DFT results

- MgInGaO4 in Imma, Ge atom occupying an In lattice site, 1 in 4: vdW-DF3-opt1 (remark: doubtful: it includes the strain energy of another functional's geometry) substitution energy 0.98 eV
- Sc5As2Se2 in Cmce, V substituting for Sc (next to 4 As and 2 Se), 1 in 20: rev-vdW-DF2 (remark: doubtful: it includes the strain energy of another functional's geometry) substitution energy 1.44 eV
- Bi2Se3O10 in C2/c, Si atom occupying a Se lattice site (3-fold site), 1 in 6: r2SCAN meta-GGA substitution energy -5.13 eV
- AgCd2AlTe4 in I-42m, P substituting for Te, 1 in 16: r²SCAN+D3(BJ) (remark: doubtful: it includes the strain energy of another functional's geometry) substitution energy 1.40 eV
- WMo4S8Se2 in Cm, P atom occupying a S lattice site (site 4 of 8), 1 in 24: r²SCAN+rVV10 substitution energy 1.81 eV
- Ti4MoCu3 in P4/mmm, Nb atom occupying a Mo lattice site, 1 in 4: SOGGA11 (remark: doubtful: it includes the strain energy of another functional's geometry) substitution energy 0.49 eV
- Ta4AlSi in I422, Mo atom occupying a Ta lattice site, 1 in 16: PET-OMAD-S (machine-learned potential) substitution energy 0.31 eV
- Ti3NbN4 in Pm-3m, Fe atom occupying a Ti lattice site, 1 in 12: r2SCAN meta-GGA substitution energy 3.54 eV